## Nb3ReSe8, 2D sheet
PBEsol results
vacuum work function: 5.33 eV

## TiMn2Sb(110) surface in Fm-3m, no. 225, 6.4 Å film
PBEsol results
remark: doubtful
vacuum work function: 4.29 eV

## LaYInGa(110) surface in F-43m, no. 216, 7.9 Å film
HSE06 results
vacuum work function: 3.53 eV

## NbRh(110) surface in Pmma, no. 51, 6.5 Å film
HSE06 results
vacuum work function: 3.85 eV